DFT results

Crystal & Space group & Functional & Result \\
\hline
monoclinic Ca$_{2}$GaBiAs & P2$_{1}$/m, monoclinic & r2SCAN+rVV10 & elastic tensor component C$_{46}$ 8.7 GPa \\
monoclinic BiF$_{5}$ & C2/c, monoclinic & r2SCAN+rVV10 & elastic tensor component C$_{46}$ -0.5 GPa \\
tetragonal La$_{5}$Mg$_{4}$Al & P4/mmm, tetragonal & r²SCAN & elastic tensor component C$_{11}$ 48.9 GPa; elastic tensor component C$_{12}$ 31.4 GPa; elastic tensor component C$_{13}$ 29.2 GPa; elastic tensor component C$_{33}$ 47.3 GPa; elastic tensor component C$_{44}$ 36.8 GPa; elastic tensor component C$_{66}$ 38.2 GPa \\
monoclinic GaPO$_{4}$ & P2$_{1}$, monoclinic & r²SCAN & elastic tensor component C$_{44}$ 15.8 GPa; elastic tensor component C$_{55}$ 14.4 GPa; elastic tensor component C$_{66}$ 9.8 GPa; elastic tensor component C$_{15}$ -0.6 GPa; elastic tensor component C$_{25}$ 3.2 GPa; elastic tensor component C$_{35}$ 2.4 GPa \\
Y2MnSe4 & Fd-3m & r2SCAN+rVV10 & elastic tensor component C$_{11}$ 79.4 GPa; elastic tensor component C$_{12}$ 49.9 GPa; elastic tensor component C$_{44}$ 25.9 GPa \\
triclinic Cs$_{2}$LiNbS$_{4}$ & P$\bar{1}$, triclinic & r2SCAN+rVV10 & elastic tensor component C$_{44}$ 5.1 GPa; elastic tensor component C$_{55}$ 8.8 GPa; elastic tensor component C$_{66}$ 5.1 GPa; elastic tensor component C$_{14}$ 0.6 GPa; elastic tensor component C$_{15}$ -0.7 GPa; elastic tensor component C$_{16}$ 0.9 GPa \\
Sc2IrAl8 & P4/mmm & r²SCAN & elastic tensor component C$_{11}$ 213 GPa; elastic tensor component C$_{12}$ 40.8 GPa; elastic tensor component C$_{13}$ 60.2 GPa; elastic tensor component C$_{33}$ 196 GPa; elastic tensor component C$_{44}$ 80.7 GPa; elastic tensor component C$_{66}$ 58.2 GPa \\
rhombohedral As$_{2}$S$_{3}$ & R$\bar{3}$m, rhombohedral & r2SCAN+rVV10 & elastic tensor component C$_{11}$ 134 GPa; elastic tensor component C$_{12}$ 36.1 GPa; elastic tensor component C$_{13}$ 16.5 GPa; elastic tensor component C$_{33}$ 41.0 GPa; elastic tensor component C$_{44}$ 16.0 GPa; elastic tensor component C$_{14}$ -6.6 GPa \\
orthorhombic Sr$_{3}$In$_{8}$Ga$_{3}$ & Immm, orthorhombic & r²SCAN & elastic tensor component C$_{11}$ 63.6 GPa; elastic tensor component C$_{12}$ 39.7 GPa; elastic tensor component C$_{13}$ 30.4 GPa; elastic tensor component C$_{22}$ 59.1 GPa; elastic tensor component C$_{23}$ 26.0 GPa; elastic tensor component C$_{33}$ 65.4 GPa \\
monoclinic Cu$_{2}$CdSiSeS$_{3}$ & Cm, monoclinic & r²SCAN & elastic tensor component C$_{44}$ 40.7 GPa; elastic tensor component C$_{55}$ 39.4 GPa; elastic tensor component C$_{66}$ 18.8 GPa; elastic tensor component C$_{15}$ -0.9 GPa; elastic tensor component C$_{25}$ 0.1 GPa; elastic tensor component C$_{35}$ -0.3 GPa \\
Ho2Au & Pnma & r²SCAN & elastic tensor component C$_{11}$ 89.1 GPa; elastic tensor component C$_{12}$ 46.3 GPa; elastic tensor component C$_{13}$ 58.6 GPa; elastic tensor component C$_{22}$ 115 GPa; elastic tensor component C$_{23}$ 54.4 GPa; elastic tensor component C$_{33}$ 119 GPa \\
trigonal CaMgCu$_{2}$P$_{2}$ & P$\bar{3}$m1, trigonal & r²SCAN & elastic tensor component C$_{11}$ 210 GPa; elastic tensor component C$_{12}$ 67.2 GPa; elastic tensor component C$_{13}$ 40.5 GPa; elastic tensor component C$_{33}$ 105 GPa; elastic tensor component C$_{44}$ 33.2 GPa; elastic tensor component C$_{14}$ 17.2 GPa \\
orthorhombic MgZn$_{2}$O$_{3}$ & Immm, orthorhombic & r²SCAN & elastic tensor component C$_{44}$ 112 GPa; elastic tensor component C$_{55}$ 59.1 GPa; elastic tensor component C$_{66}$ 114 GPa \\
orthorhombic Ba$_{2}$PdS$_{3}$ & Immm, orthorhombic & r2SCAN+rVV10 & elastic tensor component C$_{11}$ 77.9 GPa; elastic tensor component C$_{12}$ 35.7 GPa; elastic tensor component C$_{13}$ 27.7 GPa; elastic tensor component C$_{22}$ 135 GPa; elastic tensor component C$_{23}$ 22.8 GPa; elastic tensor component C$_{33}$ 125 GPa \\
trigonal Na$_{14}$Cd$_{2}$O$_{9}$ & P$\bar{3}$, trigonal & r²SCAN & elastic tensor component C$_{15}$ -2.7 GPa \\
monoclinic LaC & C2/m, monoclinic & r2SCAN+rVV10 & elastic tensor component C$_{11}$ 99.2 GPa; elastic tensor component C$_{12}$ 28.3 GPa; elastic tensor component C$_{13}$ 21.0 GPa; elastic tensor component C$_{22}$ 74.2 GPa; elastic tensor component C$_{23}$ 14.2 GPa; elastic tensor component C$_{33}$ 44.5 GPa \\